Simulation summary

YbMg2Bi2 (space group P-3m1); r²SCAN + SOC (remark: The undoped crystal's own electrons and holes change the coefficient by 10 μV/K or more up to 10²¹ per cm³ at 300 K, up to 10²¹ at 600 K and up to 10²¹ at 900 K, and the second set's often at heavier doping and lower temperature too. Those values, of which some even have their sign reversed, hang on the overlap, and on giving electrons and holes the same relaxation time. r2SCAN can close a real gap; The holes are so heavy that they may hop rather than move in bands, which the calculation assumes); intrinsic Saa(300 K): -67 μV K⁻¹; intrinsic Saa(600 K): -87 μV K⁻¹; intrinsic Saa(900 K): -94 μV K⁻¹; c-axis Seebeck coefficient αc (undoped, T = 300 K): -41 μV K⁻¹; c-axis Seebeck coefficient αc (undoped, T = 600 K): -79 μV K⁻¹; c-axis Seebeck coefficient αc (undoped, T = 900 K): -87 μV K⁻¹
TaPtAl (space group F-43m); HSE06 + SOC; intrinsic Seebeck coefficient at 600 K: -179 μV K⁻¹; intrinsic Seebeck coefficient at 900 K: -118 μV K⁻¹
RhAsS (space group Pca21); r²SCAN + SOC (remark: The undoped crystal's own electrons and holes change the coefficient by 10 μV/K or more up to 10¹⁸ per cm³ at 900 K, and the second set's often at heavier doping and lower temperature too. Those values hang on the gap, and on giving electrons and holes the same relaxation time. r2SCAN usually makes a gap too narrow. HSE06 gives these bands a gap of 1.83 eV); intrinsic Saa(900 K): 175 μV K⁻¹; undoped b-axis Seebeck coefficient at 900 K: 237 μV K⁻¹; c-axis Seebeck coefficient αc (undoped, T = 900 K): 51 μV K⁻¹
SnSe2 (space group R-3m); HSE06 + SOC; intrinsic Seebeck coefficient at 600 K: -336 μV K⁻¹; intrinsic Seebeck coefficient at 900 K: -244 μV K⁻¹